BLYP run on Hf7V (P-6m2) (remark: doubtful) finished: theoretical band gap = 0.0 eV